Calculations on F-43m 3C-SiC with S impurities filling 3.12% of the C sites (N_S = 1.5×10²¹ cm⁻³) (periodic array of neutral dopants, at the undoped r2SCAN lattice, no spin-orbit coupling) with HSE06 on r²SCAN geometries (remark: this method missed its lab check) yield an electron effective mass from the plasma frequency (undoped host, rigid bands, same n) of 0.402 m0 and an unscreened plasma energy of the undoped host in the rigid-band approximation at the same electron concentration of 3.22 eV. Calculations on Be-substituted AlSb (F-43m, 3.12% Be occupancy on the Al site, 5.4×10²⁰ cm⁻³) (periodic array of neutral dopants, at the undoped r2SCAN+rVV10 lattice, no spin-orbit coupling) with r²SCAN (remark: the same calculation in HSE06 missed its lab check) yield a hole optical mass from rigid-band filling of the pure host to the same carrier concentration of 0.417 m0 and an unscreened plasma frequency ħω_p (rigid-band model of the undoped host, same hole density) of 1.33 eV. With r²SCAN, we obtain for cubic BN (F-43m) with Be on 3.12% of the B sites (2.7×10²¹ cm⁻³) (periodic array of neutral dopants, at the undoped r2SCAN lattice, no spin-orbit coupling) (remark: the same calculation in HSE06 missed its lab check) a hole optical mass from rigid-band filling of the pure host to the same carrier concentration of 0.725 m0 and an unscreened plasma frequency ħω_p (rigid-band model of the undoped host, same hole density) of 2.25 eV. With r²SCAN, we obtain for heavily germanium-doped AlSb (F-43m, 1.1×10²¹ dopant atoms/cm³ on 6.25% of the antimony sites) (periodic array of neutral dopants, at the undoped r2SCAN+rVV10 lattice, no spin-orbit coupling) (remark: the same calculation in HSE06 missed its lab check) a hole optical mass from rigid-band filling of the pure host to the same carrier concentration of 0.443 m0 and an unscreened plasma frequency ħω_p (rigid-band model of the undoped host, same hole density) of 1.83 eV. With TASK on r²SCAN geometries, we obtain for Ge-substituted AlSb (F-43m, 3.12% Ge occupancy on the Sb site, 5.4×10²⁰ cm⁻³) (periodic array of neutral dopants, at the undoped r2SCAN+rVV10 lattice, no spin-orbit coupling) (remark: the same calculation in HSE06 missed its lab check) a hole optical mass from rigid-band filling of the pure host to the same carrier concentration of 0.409 m0 and an unscreened plasma frequency ħω_p (rigid-band model of the undoped host, same hole density) of 1.34 eV. With r²SCAN, we obtain for heavily tellurium-doped BAs (F-43m, 1.1×10²¹ dopant atoms/cm³ on 3.12% of the arsenic sites) (periodic array of neutral dopants, at the undoped r2SCAN lattice, no spin-orbit coupling) (remark: the same calculation in HSE06 missed its lab check) an electron effective mass from the plasma frequency (undoped host, rigid bands, same n) of 0.373 m0 and an unscreened plasma energy of the undoped host in the rigid-band approximation at the same electron concentration of 2.06 eV. Calculations on InAlP2, P-4m2 phase, with 1.56% of P replaced by S (3.4 × 10^20 cm^-3) (ordered alloy, periodic array of neutral dopants, at the undoped r2SCAN lattice, no spin-orbit coupling) with TASK on r²SCAN geometries (remark: the same calculation in HSE06 missed its lab check) yield an electron effective mass from the plasma frequency (undoped host, rigid bands, same n) of 0.504 m0 and an unscreened plasma energy of the undoped host in the rigid-band approximation at the same electron concentration of 0.965 eV. With LAK on r²SCAN geometries, we obtain for heavily silicon-doped GaP (F-43m, 1.5×10²¹ dopant atoms/cm³ on 6.25% of the gallium sites) (periodic array of neutral dopants, at the undoped r2SCAN lattice, no spin-orbit coupling) (remark: the same calculation in HSE06 missed its lab check; the sampled k-points may miss some valleys) an optical mass of the pristine host at the same free-electron density with compensating jellium of 0.431 m0 and a Drude plasma frequency of the pristine host with the same electron concentration and a uniform compensating background of 2.22 eV. Calculations on AlP (F-43m) with Be on 1.56% of the Al sites (3.8×10²⁰ cm⁻³) (periodic array of neutral dopants, at the undoped r2SCAN lattice, no spin-orbit coupling) with LAK on r²SCAN geometries (remark: the same calculation in HSE06 missed its lab check) yield a hole optical mass from rigid-band filling of the pure host to the same carrier concentration of 0.660 m0 and an unscreened plasma frequency ħω_p (rigid-band model of the undoped host, same hole density) of 0.891 eV. Calculations on GaP (F-43m) with Cd on 3.12% of the Ga sites (7.7×10²⁰ cm⁻³) (periodic array of neutral dopants, at the undoped r2SCAN lattice, no spin-orbit coupling) with r²SCAN (remark: the same calculation in HSE06 missed its lab check) yield a hole optical mass from rigid-band filling of the pure host to the same carrier concentration of 0.456 m0 and an unscreened plasma frequency ħω_p (rigid-band model of the undoped host, same hole density) of 1.53 eV. Calculations on BAs (F-43m) with S on 3.12% of the As sites (1.1×10²¹ cm⁻³) (periodic array of neutral dopants, at the undoped r2SCAN lattice, no spin-orbit coupling) with r²SCAN (remark: the same calculation in HSE06 missed its lab check) yield an electron effective mass from the plasma frequency (undoped host, rigid bands, same n) of 0.373 m0 and an unscreened plasma energy of the undoped host in the rigid-band approximation at the same electron concentration of 2.06 eV. Calculations on GaP (F-43m) with Te on 1.56% of the P sites (3.9×10²⁰ cm⁻³) (periodic array of neutral dopants, at the undoped r2SCAN lattice, no spin-orbit coupling) with r²SCAN (remark: the same calculation in HSE06 missed its lab check; the sampled k-points may miss some valleys) yield an optical mass of the pristine host at the same free-electron density with compensating jellium of 0.396 m0 and a Drude plasma frequency of the pristine host with the same electron concentration and a uniform compensating background of 1.16 eV.